r2SCAN predicts that Zr2TaGa (Fm-3m, no. 225) has a net magnetization of 0.18 μ_B/atom.

r2SCAN+D4 predicts that Al5Ta24Se49 (Pm) has a net magnetization of 0.00 μ_B/atom.